Computed values

Ti2SnS5Se (space group P3m1) / SCAN+rVV10 / E_form: -1.15 eV per atom
Sn3SeS5 (space group P3m1), (0001) biaxial strain, ε_∥ = +1.5%, ε_⊥ = 0 / GLLB-SC / calculated band-gap energy: 1.87 eV
Mn2As5P3 (space group P1) / DFT (PBEsol) / largest normal-mode wavenumber at the simulation cell's Brillouin-zone center: 427.1 cm-1 / mixing enthalpy with respect to P-1 MnP4 and P-1 MnAs4: 46.07 meV/atom
L12 tantalum trialuminide / DFT (r2SCAN) / lowest ω_opt(Γ) (< 0 if imaginary): 206.0 cm-1
stannic oxide (space group Pbca), (001) biaxial strain, ε_∥ = +1.5%, ε_⊥ = 0 / rigid-ion Morse (force field) / elastic strain energy: 6.515 meV/atom / ⟨σ_∥⟩ (tension positive): 6.023 GPa
2H-CuAlO2 (space group P63/mmc), -1.2% biaxial strain in the (11-20) plane / rigid-ion Morse (force field) / elastic strain energy: 5.023 meV/atom / ⟨σ_∥⟩ (tension positive): -7.028 GPa
Rb5NaS2Te (space group P4/mmm) / TM / average volume per atom: 48.7 Å³ per atom
Cd2Mg4S5Se (space group R3m) / LDA+U / hole effective mass (harmonic mean over directions): 0.571 m_0